1. tetragonal Mo5Si3 [I4/mcm]: r2SCAN + Boltzmann transport (remark: this method missed its lab check; the mean free path is too short for Boltzmann transport to be reliable) ρ$_{ph}$ along the a axis at 295 K 39.7 μΩ-cm, phonon-limited electrical resistivity along c at 295 K 47.9 μΩ-cm, direction-averaged phonon-limited resistivity at 295 K 42.1 μΩ-cm
2. ScAg$_{2}$ [I4/mmm]: r2SCAN + Boltzmann transport with electron-phonon scattering (remark: this method missed its lab check) ρ$_{ph}$ along the a axis at 295 K 8.81 μΩ-cm, phonon-limited electrical resistivity along c at 295 K 9.61 μΩ-cm, phonon-limited resistivity 3/Tr(σ) at 295 K 9.07 μΩ-cm, electron mean free path at 295 K, ρλ/ρ$_{ph}$ 18.1 nm
3. BaPdAs [P-6m2]: PBEsol + Boltzmann transport with electron-phonon scattering (remark: the same calculation in r2SCAN missed its lab check; without dispersion, so weakly bound layers or chains may lie too far apart) ρ$_{ph}$ along the a axis at 295 K 23.9 μΩ-cm, phonon-limited electrical resistivity along c at 295 K 357 μΩ-cm, phonon-limited resistivity 3/Tr(σ) at 295 K 34.6 μΩ-cm, electron mean free path at 295 K, ρλ/ρ$_{ph}$ 4.19 nm
4. hexagonal hafnium diboride: RPBE + Boltzmann transport with electron-phonon scattering (remark: the same calculation in r2SCAN missed its lab check) ρ$_{ph}$ along the a axis at 295 K 4.82 μΩ-cm, phonon-limited electrical resistivity along c at 295 K 5.94 μΩ-cm, phonon-limited resistivity 3/Tr(σ) at 295 K 5.14 μΩ-cm, electron mean free path at 295 K, ρλ/ρ$_{ph}$ 43.1 nm
5. LiIrAl2 [Fm-3m]: PBEsol + Boltzmann transport (remark: the same calculation in r2SCAN missed its lab check) resistivity due to electron-phonon scattering at 295 K 9.44 μΩ-cm, resistivity due to electron-phonon scattering at 373 K 12.3 μΩ-cm, resistivity due to electron-phonon scattering at 673 K 23.0 μΩ-cm
6. Ni2Ga3 [P-3m1]: PBEsol + Boltzmann transport (remark: the same calculation in r2SCAN missed its lab check) ρ$_{ph}$ along the a axis at 295 K 6.33 μΩ-cm, phonon-limited electrical resistivity along c at 295 K 9.22 μΩ-cm, direction-averaged phonon-limited resistivity at 295 K 7.07 μΩ-cm
7. YAu2 [I4/mmm]: r2SCAN + Boltzmann transport (remark: this method missed its lab check) ρ$_{ph}$ along the a axis at 295 K 12.1 μΩ-cm, phonon-limited electrical resistivity along c at 295 K 8.87 μΩ-cm, direction-averaged phonon-limited resistivity at 295 K 10.8 μΩ-cm
8. InBi [P4/nmm]: r2SCAN + Boltzmann transport with electron-phonon scattering (remark: this method missed its lab check; without dispersion, so weakly bound layers or chains may lie too far apart) ρ$_{ph}$ along the a axis at 295 K 41.1 μΩ-cm, phonon-limited electrical resistivity along c at 295 K 77.7 μΩ-cm, phonon-limited resistivity 3/Tr(σ) at 295 K 48.8 μΩ-cm, electron mean free path at 295 K, ρλ/ρ$_{ph}$ 6.97 nm
9. rutile iridium(IV) oxide: r2SCAN + Boltzmann transport (remark: this method missed its lab check) ρ$_{ph}$ along the a axis at 295 K 7.18 μΩ-cm, phonon-limited electrical resistivity along c at 295 K 11.9 μΩ-cm, direction-averaged phonon-limited resistivity at 295 K 8.27 μΩ-cm
10. rocksalt zirconium(III) nitride [Fm-3m]: r2SCAN + Boltzmann transport (remark: this method missed its lab check; the phonons aren't converged) resistivity due to electron-phonon scattering at 295 K 14.2 μΩ-cm, resistivity due to electron-phonon scattering at 373 K 19.0 μΩ-cm, resistivity due to electron-phonon scattering at 673 K 36.6 μΩ-cm
11. L12 MgAg$_{3}$ [Pm-3m]: RPBE + Boltzmann transport with electron-phonon scattering (remark: the same calculation in r2SCAN missed its lab check) resistivity due to electron-phonon scattering at 295 K 3.27 μΩ-cm, electron mean free path at 295 K, ρλ/ρ$_{ph}$ 27.2 nm
12. Nb$_{3}$Au$_{2}$ [I4/mmm]: r2SCAN + Boltzmann transport with electron-phonon scattering (remark: this method missed its lab check) ρ$_{ph}$ along the a axis at 295 K 26.2 μΩ-cm, phonon-limited electrical resistivity along c at 295 K 37.8 μΩ-cm, phonon-limited resistivity 3/Tr(σ) at 295 K 29.2 μΩ-cm, electron mean free path at 295 K, ρλ/ρ$_{ph}$ 4.21 nm
13. L11 PtCu [R-3m]: PBEsol + Boltzmann transport with electron-phonon scattering (remark: the same calculation in r2SCAN missed its lab check) ρ$_{ph}$ along the a axis at 295 K 2.77 μΩ-cm, phonon-limited electrical resistivity along c at 295 K 4.46 μΩ-cm, phonon-limited resistivity 3/Tr(σ) at 295 K 3.17 μΩ-cm, electron mean free path at 295 K, ρλ/ρ$_{ph}$ 26.9 nm
14. Nb$_{2}$AlC MAX phase [P6$_{3}$/mmc]: PBEsol + Boltzmann transport (remark: the same calculation in r2SCAN missed its lab check) ρ$_{ph}$ along the a axis at 295 K 12.0 μΩ-cm, phonon-limited electrical resistivity along c at 295 K 53.0 μΩ-cm, direction-averaged phonon-limited resistivity at 295 K 16.2 μΩ-cm
15. Cu2HfIn [Fm-3m]: r2SCAN + Boltzmann transport (remark: this method missed its lab check) resistivity due to electron-phonon scattering at 295 K 12.8 μΩ-cm, resistivity due to electron-phonon scattering at 373 K 16.3 μΩ-cm, resistivity due to electron-phonon scattering at 673 K 29.5 μΩ-cm
16. δ-tungsten monocarbide: r2SCAN + Boltzmann transport with electron-phonon scattering (remark: this method missed its lab check) ρ$_{ph}$ along the a axis at 295 K 12.7 μΩ-cm, phonon-limited electrical resistivity along c at 295 K 12.5 μΩ-cm, phonon-limited resistivity 3/Tr(σ) at 295 K 12.6 μΩ-cm, electron mean free path at 295 K, ρλ/ρ$_{ph}$ 22.4 nm
17. D022 NbPd$_{3}$ [I4/mmm]: PBEsol + Boltzmann transport with electron-phonon scattering (remark: the same calculation in r2SCAN missed its lab check) ρ$_{ph}$ along the a axis at 295 K 10.7 μΩ-cm, phonon-limited electrical resistivity along c at 295 K 18.0 μΩ-cm, phonon-limited resistivity 3/Tr(σ) at 295 K 12.4 μΩ-cm, electron mean free path at 295 K, ρλ/ρ$_{ph}$ 10.6 nm
18. L12 Mg3In [Pm-3m]: RPBE + Boltzmann transport with electron-phonon scattering (remark: the same calculation in r2SCAN missed its lab check) resistivity due to electron-phonon scattering at 295 K 6.25 μΩ-cm, electron mean free path at 295 K, ρλ/ρ$_{ph}$ 14.6 nm
19. hcp Mg [P63/mmc]: RPBE + Boltzmann transport ρ$_{ph}$ along the a axis at 295 K 4.30 μΩ-cm, phonon-limited electrical resistivity along c at 295 K 3.60 μΩ-cm, direction-averaged phonon-limited resistivity at 295 K 4.04 μΩ-cm
20. Ag (metallic silver): r2SCAN + Boltzmann transport with electron-phonon scattering resistivity due to electron-phonon scattering at 295 K 1.73 μΩ-cm, electron mean free path at 295 K, ρλ/ρ$_{ph}$ 49.1 nm
21. fluorite-type LuH2 [Fm-3m]: PBEsol + Boltzmann transport with electron-phonon scattering (remark: the same calculation in r2SCAN missed its lab check) resistivity due to electron-phonon scattering at 295 K 11.4 μΩ-cm, electron mean free path at 295 K, ρλ/ρ$_{ph}$ 12.0 nm
22. tungsten aluminium boride MAB phase: PBEsol + Boltzmann transport (remark: the same calculation in r2SCAN missed its lab check) ρ$_{ph}$ along the a axis at 295 K 11.6 μΩ-cm, electron-phonon resistivity at 295 K along [010] 53.7 μΩ-cm, phonon-limited electrical resistivity along c at 295 K 19.9 μΩ-cm, direction-averaged phonon-limited resistivity at 295 K 19.3 μΩ-cm
23. LiNi2Si [Fm-3m]: RPBE + Boltzmann transport with electron-phonon scattering (remark: the same calculation in r2SCAN missed its lab check) resistivity due to electron-phonon scattering at 295 K 6.87 μΩ-cm, electron mean free path at 295 K, ρλ/ρ$_{ph}$ 9.52 nm
24. Cu3Au-type NaPb$_{3}$: RPBE + Boltzmann transport with electron-phonon scattering (remark: the same calculation in r2SCAN missed its lab check) resistivity due to electron-phonon scattering at 295 K 35.6 μΩ-cm, electron mean free path at 295 K, ρλ/ρ$_{ph}$ 3.10 nm
25. rock-salt TiN [Fm-3m]: PBEsol + Boltzmann transport with electron-phonon scattering (remark: the same calculation in r2SCAN missed its lab check) resistivity due to electron-phonon scattering at 295 K 13.7 μΩ-cm, electron mean free path at 295 K, ρλ/ρ$_{ph}$ 4.34 nm
26. ScCo$_{2}$Si$_{2}$ [I4/mmm]: r2SCAN + Boltzmann transport with electron-phonon scattering (remark: this method missed its lab check) ρ$_{ph}$ along the a axis at 295 K 18.8 μΩ-cm, phonon-limited electrical resistivity along c at 295 K 9.02 μΩ-cm, phonon-limited resistivity 3/Tr(σ) at 295 K 13.8 μΩ-cm, electron mean free path at 295 K, ρλ/ρ$_{ph}$ 10.2 nm
27. Al$_{6}$Re [Cmcm]: r2SCAN + Boltzmann transport (remark: this method missed its lab check) ρ$_{ph}$ along the a axis at 295 K 80.3 μΩ-cm, electron-phonon resistivity at 295 K along [010] 39.3 μΩ-cm, phonon-limited electrical resistivity along c at 295 K 43.3 μΩ-cm, direction-averaged phonon-limited resistivity at 295 K 49.2 μΩ-cm
28. CsCl-type MgHg: r2SCAN + Boltzmann transport with electron-phonon scattering (remark: this method missed its lab check; the phonons aren't converged) resistivity due to electron-phonon scattering at 295 K 6.74 μΩ-cm, electron mean free path at 295 K, ρλ/ρ$_{ph}$ 12.0 nm
29. cubic Laves phase ZrW$_{2}$: r2SCAN + Boltzmann transport with electron-phonon scattering (remark: this method missed its lab check) resistivity due to electron-phonon scattering at 295 K 11.2 μΩ-cm, electron mean free path at 295 K, ρλ/ρ$_{ph}$ 14.0 nm
30. tetragonal zirconium trialuminide, D023 structure: r2SCAN + Boltzmann transport (remark: this method missed its lab check) ρ$_{ph}$ along the a axis at 295 K 8.35 μΩ-cm, phonon-limited electrical resistivity along c at 295 K 16.4 μΩ-cm, direction-averaged phonon-limited resistivity at 295 K 9.99 μΩ-cm
31. Pt2CdZn [P4/mmm]: PBEsol + Boltzmann transport with electron-phonon scattering (remark: the same calculation in r2SCAN missed its lab check) ρ$_{ph}$ along the a axis at 295 K 3.69 μΩ-cm, phonon-limited electrical resistivity along c at 295 K 2.53 μΩ-cm, phonon-limited resistivity 3/Tr(σ) at 295 K 3.20 μΩ-cm, electron mean free path at 295 K, ρλ/ρ$_{ph}$ 35.3 nm
32. Heusler Ni$_{2}$ZnGe: PBEsol + Boltzmann transport with electron-phonon scattering (remark: the same calculation in r2SCAN missed its lab check) resistivity due to electron-phonon scattering at 295 K 16.5 μΩ-cm, electron mean free path at 295 K, ρλ/ρ$_{ph}$ 4.33 nm